DFT results

crystal & case & functional & remark & result \\
\hline
α-cristobalite SiO2(101) with 4.9 single silanols per nm² & band of the Hf-Cl stretch of Cl bonded to Hf (one mode per cell) at the reacting site before the step O-HfCl2(OH)* + H2O → O-HfCl(OH)2* + HCl (earlier: HfCl4 binds at O-H and loses Cl as HCl, then H2O replaces the grafted group's Cl with OH, releasing HCl), 1.6 nm² cell & r2SCAN+rVV10 & - & average bond length for the stretching mode 2.339 Å; Cartesian IFC between the bonded atoms in the bond direction 13.3 eV/Å² \\
bare Ru(0001) & band of the C-O stretch of O bonded to C and Ru (the lower in wavenumber of 2 such; one mode per cell) at the reacting site after the step W(CO)6 → W(CO)5* + CO*, 1.0 nm² cell & r2SCAN+rVV10 & the product may have lower forms & average bond length for the stretching mode 1.226 Å; Cartesian IFC between the bonded atoms in the bond direction 54.6 eV/Å² \\
β-Si3N4(0001) with 6.0 NH2/nm² and 6.0 NH/nm² & band of the antisymmetric Si-N stretch of N bonded to Hf and two Si (one mode per cell) at the reacting site before the step N-HfCl2(NH2)* + NH3 → N-HfCl(NH2)2* + HCl (earlier: HfCl4 binds at N-H and loses Cl as HCl, then NH3 replaces the grafted group's Cl with NH2, releasing HCl), 1.5 nm² per periodic cell & PBEsol & - & average bond length for the stretching mode 1.700 Å \\
hydroxylated (001) surface of monoclinic HfO2 with 7.6 bridging OH groups per nm² & band of the Hf-Cl stretch of Cl bonded to Hf (one mode per cell) at the reacting site after the step O-H* + O-HfCl3* → (O)2HfCl2* + HCl (earlier: HfCl4 binds at O-H and loses Cl as HCl; one surface proton had also moved), 1.1 nm² per periodic cell & PBEsol & the product may have lower forms & average bond length for the stretching mode 2.353 Å \\
H-terminated Si(100)-(2×1) (one H per dimer atom) & band of the C-C stretch of CH bonded to two C and Hf (mixed with the bend of CH bonded to two C and Hf; C-C stretch of CH3 bonded to C; the 3rd highest in wavenumber of 3 such; one mode per cell) at the reacting site after the step Si-H* + Hf(MeCp)2Me(OMe) → Si-Hf(MeCp)2(OMe)* + CH4, 1.2 nm² per periodic cell & rev-vdW-DF2 & the product may have lower forms & average bond length for the stretching mode 1.422 Å \\